Calculated properties

Crystal & Space group & Case & lab value & Functional & Bulk modulus B [GPa] \\
\hline
C₆H₄F₄Br₂P₂ & P-1, no. 2 & - & - & PET-MAD-S 1.6+D3(BJ) (machine-learned potential) & 7 \\
MgIrNiGa & F-43m & - & - & DFT (PBEsol) & 172 \\
krypton & Fm-3m, no. 225 & - & Kr (fcc, Fm-3m): bulk modulus = 3.5 GPa (low temperature) & PBEsol+D3(BJ) & 2 \\
Co₁₂Mo₂WTa & P-6m2, no. 187 & - & - & PET-OMat-S (machine-learned potential) & 234 \\
GdBaO₆I & P312, no. 149 & - & - & SevenNet-0 (machine-learned potential) & 71 \\
RuCu5 & Cmmm & at 5 GPa & - & DFT (r2SCAN) & 209 \\
NbMnRhAl & F-43m & - & - & MACE-MPA-0 (machine-learned potential) & 175 \\
Zn₄TaSc & P6₃mc, no. 186 & - & - & DFT (PBEsol) & 125 \\